Simulation summary

amorphous InGaZnO4 of low density (4.75 g/cm³), Zn atom (bonded to 4 O at 1.88 to 2.13 Å), defect-free, quenched sample 4 by r²SCAN with semicore states (remark: such values missed their lab check; a learned potential made the glass; the sign means little, as η is near 1) → ⁶⁷Zn quadrupolar coupling constant C_Q 25.9 MHz